First-principles data

## amorphous InGaZnO4 quenched at 3 K/ps, Ga atom (bonded to 4 O; 3.54 Å from the defect) at an O vacancy (charge 0; the missing O was bonded to 3 In and 1 Zn; nearest metals Zn at 1.7 Å, In at 1.8 Å, In at 2.6 Å, In at 3.1 Å and In at 3.3 Å)
r²SCAN results
remark: such values missed their lab check; a learned potential made the glass; the sign means little, as η is near 1
quadrupole coupling C_Q of ⁷¹Ga: -10.9 MHz
field-gradient asymmetry η: 0.92